Simulation summary

HSE03 predicts that the (010) surface of In₃AsS₃ in Cm, monoclinic (8.1 Å film) has an electron affinity χ of 4.23 eV.
PET-OMAD-S (machine-learned potential) predicts that Pt at the Au position in NbAu₂ intermetallic in Cmcm, orthorhombic (1 in 24) has a ΔE_sub of -0.87 eV.
DFT-PBEsol gives Li₂ScSbS₄ in P2/m, monoclinic an average ε_∞ of 9.190 and a mean long-wavelength refractive index of 3.031.
PET-OMat-S (machine-learned potential) predicts that neutral antisite Hf on the Ni sublattice (3-fold site) in hafnium titanium nickel silicide HfTi₂Ni₂Si₃ in Pm, monoclinic (32-atom cell, from the pure elements) has a defect formation enthalpy ΔH_f of 1.50 eV.
DFT-r2SCAN predicts that La₂NiGa₁₀ intermetallic in I4/mmm, tetragonal has a volume of 18.9 Å³ per atom.
DFT-HSE06 gives Ga2GeO5 in Pnnm a calculated band gap E_g of 4.41 eV.
DFT-r2SCAN predicts that the (110) surface of Ti₃PdNi₂ intermetallic in P4/mmm, tetragonal (7.9 Å film) has an average distance from each atom to its closest neighbor of 2.497 Å, a film thickness measured between the outermost atomic centers of 6.693 Å and a shortest interatomic distance d_min of 2.427 Å.
DFT-HSE06 predicts that InBi3Te4 in I4/mmm (remark: doubtful: it includes the strain energy of another functional's geometry) has a formation energy of -0.14 eV/atom.
DFT-PBEsol gives Zr₃Ir intermetallic in Pm3̄n, cubic an electronic density of states near the Fermi level (within about 0.4 eV) of 1.181 states/eV per atom.
DFT-PBEsol predicts that Li at the Cu position (site 1 of 2) in NiCu₆Zn intermetallic in P4/mmm, tetragonal (1 in 24) has a ΔE_sub of -0.07 eV.
DFT (LDA) predicts that the (001) surface of nickel bismuth selenide NiBiSe in P2₁3, cubic (12.3 Å film) has an electronic density of states near the Fermi level (within about 0.2 eV) of 0.553 states/eV per atom.
r2SCAN+SOC predicts that the (001) surface of NbWMo in C2/m (9.0 Å film) (remark: doubtful: it includes the strain energy of another functional's geometry) has a surface energy per unit area of 3.22 J/m^2.
DFT-r2SCAN predicts that a neutral interstitial N atom in hafnium tantalum niobium carbide Hf₂TaNbC₄ in I4/mmm, tetragonal (32-atom cell, from the pure elements) has a defect formation enthalpy ΔH_f of 3.55 eV.
DFT-r2SCAN predicts that Zr at the In position (11-fold site) in Ni₂In₃ intermetallic in P3̄m1, trigonal (1 in 27) (remark: doubtful: the k-mesh, or the interpolation on it, may be too coarse) has a lattice parameter a of 4.392 Å and a lattice parameter c of 5.287 Å.
DFT-HSE06 predicts that Sn substituting for Zn in Ti4AuZnC2 in P-6m2 (1 in 4) has an electronic density of states near the Fermi level (within about 0.4 eV) of 0.444 states/eV per atom.
TM gives P at the As position in Sc₄AsSe₃ in I4/mmm, tetragonal (1 in 4) (remark: doubtful: it includes the strain energy of another functional's geometry) a ΔE_sub of -0.35 eV.